{"formula": "tetragonal Cd2SSe", "sg": "#115", "xc": "LDA", "volume [Å³/atom]": 25.7}
{"formula": "Li2SiSe3", "sg": "Imm2", "xc": "PBEsol", "mean electron mass [m_e]": 0.39}
{"formula": "tetragonal SnSi2", "sg": "#141", "case": "(001) in-plane biaxial strain of -1.5%", "xc": "r²SCANh", "remark": "doubtful", "calculated band gap [eV]": 0.73}
{"formula": "monoclinic Ca2HfZrN4", "sg": "#10", "xc": "PET-OMat-S (machine-learned potential)", "energy of formation [eV/atom]": -1.62}
{"formula": "MgTaAu2", "sg": "P4/mmm", "xc": "mBEEF", "volume [Å³/atom]": 16.8}
{"formula": "Sr2PdAgN", "sg": "P4/mmm", "xc": "HSE06", "remark": "without LO-TO splitting", "top optical phonon [cm-1]": 568}
{"formula": "Ti3WZn2", "sg": "P4/mmm", "xc": "r2SCAN", "phonon-limited resistivity at 300 K [μΩ cm]": 37.4}
{"formula": "orthorhombic Ca4NAsTe", "sg": "#63", "xc": "r²SCAN+rVV10", "volume [Å³/atom]": 24.3}
{"formula": "orthorhombic BaCaMo4O8", "sg": "#38", "case": "under uniaxial strain of +3.6% in the [001] direction, other dimensions fixed", "xc": "r2SCAN", "mean distance to the nearest neighbour [Å]": 2.135, "shortest distance from Ca to its first shell of neighbours [Å]": 2.398, "longest distance from Ca to its first shell of neighbours [Å]": 2.639}
{"formula": "orthorhombic Ge2ZrTiO8", "sg": "#35", "case": "in the unit cell of Hf2ZrTiO8", "xc": "HSE06", "mean distance to the nearest neighbour [Å]": 1.924, "mean distance from the Ge site to its 6 nearest neighbours [Å]": 1.994}
{"formula": "Au2Cu2SnSb", "sg": "I4mm", "case": "+2% biaxial strain in the (001) plane", "xc": "r2SCAN", "lattice constant a [Å]": 4.295, "lattice constant c [Å]": 12.21, "density [g/cm³]": 11.23, "mean distance to the nearest neighbour [Å]": 2.683, "shortest distance from Sb to its first shell of neighbours [Å]": 2.768, "longest distance from Sb to its first shell of neighbours [Å]": 3.045}
{"formula": "orthorhombic BaCu3O4", "sg": "#65", "case": "(010) in-plane biaxial strain of +3%", "xc": "PBEsol", "density of states within about 0.2 eV of the Fermi level [states/eV per atom]": 0.342, "spin polarisation near the Fermi level [%]": -0.23, "largest spin moment on one atom [μB]": 0.189, "energy relative to the unstrained cell [meV/atom]": 11.94, "mean in-plane stress, positive in tension [GPa]": 4.146}
{"formula": "orthorhombic TiRh2", "sg": "#65", "xc": "HSE06", "lowest optical phonon at the zone centre (negative if imaginary) [cm⁻¹]": 93.75}
{"formula": "tetragonal Ba2MgS2Br2", "sg": "#139", "xc": "PBEsol", "static permittivity": 14.4}
{"formula": "RbY2CsS4", "sg": "P-6m2", "xc": "BEEF-vdW", "elastic Debye temperature [K]": 277.9}
{"formula": "rhombohedral CaNiLiGa", "sg": "#160", "case": "in the unit cell of SrNiLiGa", "xc": "HSE06", "lowest optical phonon at the zone centre (negative if imaginary) [cm⁻¹]": 108.5}
{"formula": "Al6P2AsSb3", "sg": "P3m1", "case": "+3% biaxial strain in the (11-20) plane", "xc": "r2SCAN", "volume [Å³/atom]": 26.3}
{"formula": "cubic CaLaCd2", "sg": "#225", "xc": "r²SCAN+rVV10", "density of states within about 0.2 eV of the Fermi level [states/eV per atom]": 0.637, "mean Fermi velocity [10⁵ m/s]": 5.188}
{"formula": "rhombohedral RbSnAs", "sg": "#160", "xc": "PET-MAD-S 1.6 (machine-learned potential)", "volume [Å³/atom]": 33.6}
{"formula": "Fe3Al2Si", "sg": "P4/mmm", "xc": "HSE12", "density of states within about 0.2 eV of the Fermi level [states/eV per atom]": 0.195, "spin polarisation near the Fermi level [%]": -20.54, "largest spin moment on one atom [μB]": 3.137}
{"formula": "InB4P5", "sg": "R3m", "xc": "r2SCAN", "energy of formation [eV/atom]": -0.24}
{"formula": "triclinic KRb3I4Br2Cl2", "sg": "#1", "xc": "PBEsol", "energy of formation [eV/atom]": -1.37}
{"formula": "tetragonal BaPtN", "sg": "#131", "xc": "r²SCAN+SOC", "density of states within about 0.2 eV of the Fermi level [states/eV per atom]": 0.297}
{"formula": "Hf2ZrTiS4Se4", "sg": "P1", "xc": "SCAN+rVV10", "remark": "doubtful: the cell and its end members may not have kept one structure", "energy of mixing from HfZrS2Se2 and HfTiS2Se2 in the Cm structure [meV/atom]": 5.207}